P4/nmm PbBrF(001) on F-43m HfPdSn(100) by r²SCAN+rVV10 => separation work 0.48 J m-2, closest atomic contact across the interface 2.70 angstrom, dipole potential step across the interface 0.28 eV
Rh(001)–quartz-type GeO2(0001) interface by r²SCAN+rVV10 (remark: this method failed a lab check: a work of adhesion's change between two substrates) => ideal work of separation (W_sep) 0.49 J m-2, min(W_sep, 2γ_metal) 0.49 J m-2, Young contact angle θ_Y 147 deg
KNbO3/BiGa0.25Sc0.75O3 on SrTiO3(001) by a dielectric-dependent hybrid + SOC => hole barrier from KNbO3 into BiGa0.25Sc0.75O3 -0.966 eV, calculated band gap E_g of KNbO3 2.983 eV, calculated band gap E_g of BiGa0.25Sc0.75O3 3.510 eV
δ-NbN(100) grown on LiF(100) by r²SCAN+rVV10 (remark: this method failed a lab check: work of separation) => separation work 0.44 J m-2